crystal	space group	system	functional	remark	work function [eV]
La2ZnIn	P4/mmm	(110)-oriented surface, 10.6 Å thick film	hybrid DFT (HSE06)	doubtful: the cells may differ in a second way, such as a distortion that only some of them made, so their differences needn't come from the stated change	3.0